Computed values

Formula  Space group  Case  Theory  Remark  Substitution energy [eV]
ThGa2  P6/mmm  Si substituting for Ga, under -0.75% of biaxial strain in the (0001) plane, 1 in 16  r²SCAN  -  0.27
BrHSr  #129  Te-on-Br substitution (TeBr), 1/16 substitution  r²SCAN  -  3.15
m-O2Zr  -  Y-on-Zr substitution (YZr), 1/8 substitution  revTPSS  doubtful: it includes the strain energy of another functional's geometry  2.34
Fe3Ga  #123  Al-on-Ga substitution (AlGa), 1-in-8 doping, with -0.75% equibiaxial strain parallel to (001)  MACE-MPA-0 (machine-learned potential)  -  -0.31
AgRbF<sub>3</sub>  I4/mcm  potassium-for-rubidium substitution, 1 in 6  PET-OMat-S (machine-learned potential)  -  0.06
ordered In0.75Ga0.25P  #160  Ge-on-Ga substitution (GeGa), 1/4 substitution  PET-OMat-S (machine-learned potential)  -  1.02
AgCl2Na  #156  Mn-on-Ag substitution (MnAg) (site 2 of 3), 1/9 substitution  GGA-PBEsol  -  0.38
ordered Hf0.25Ti0.75Si0.75Ge0.25  #6  Ta-on-Ti substitution (TaTi) (site 3 of 3), 1/12 substitution  GGA-PBE  -  0.66